Formula, Space group, Case, expt., Theory, Result
Zn2GeSiP4, "I-4, No. 82", -, -, PBEsol, θD from the mean sound velocity 458.9 K
SrAuGa2Sn, "Imm2, No. 44", -, -, r²SCAN, density of states within about 0.2 eV of the Fermi energy 0.277 states/eV per atom; direction-averaged Drude plasma frequency 4.673 eV; orientationally averaged ρλ figure of merit 19.34 10⁻¹⁶ Ω m²
LaZrNi4Ga2, "P-6m2, No. 187", -, -, PBEsol, bulk resistivity at room temperature 35.0 uOhm cm
Ca3W2O9, "R-3m, No. 166", -, -, PET-MAD-S 1.6+D3(BJ) (machine-learned potential), Hill shear modulus 57.39 GPa; Young's modulus E in the Hill approximation 150.9 GPa; single-crystal elastic constant C11 262.2 GPa; single-crystal elastic constant C12 91.22 GPa; single-crystal elastic constant C13 77.04 GPa; single-crystal elastic constant C33 217.0 GPa
Ti2N, "P-3m1, No. 164", +1.2% [11-20]/[1-100] shear strain, -, r²SCAN, density of states within about 0.2 eV of the Fermi energy 0.953 states/eV per atom; average vF 2.324 10⁵ m/s; E_strained − E_unstrained 0.869 meV atom⁻¹; shear component of the stress tensor 1.909 GPa
GeSi5, P3m1, "-2.25% biaxial strain in the (0001) plane, other dimensions held", -, r²SCAN, E_strained − E_unstrained 16.55 meV atom⁻¹; average of the two in-plane principal stresses (tension taken as positive) -5.989 GPa
TeSe2, "C2, No. 5", uniaxial strain ε = +0.8% along [010], -, r²SCAN+D3(BJ), lowest ω_opt(Γ) (< 0 if imaginary) 102.3 cm^-1
Cd5S4Te, "I-4m2, No. 119", -, -, LDA, formation enthalpy -0.59 eV per atom
BaSrZr2O6, "Imm2, No. 44", -, -, PBEsol, computed minimum direct energy gap 3.595 eV
BaSi2, P4332, "+2% biaxial strain in the (111) plane, other dimensions held", "unstrained BaSi2 (phase not stated): band gap = 1.3 eV (indirect, approximate)", HISS, computed bandgap energy 0.52 eV
Hf3Sn, "Pm-3m, No. 221", -, -, SevenNet-l3i5 (machine-learned potential), V/N 21.8 A^3/atom
Mg2LiTlSe4, "Cm, No. 8", -, -, r²SCAN, electron effective mass 0.16 m_0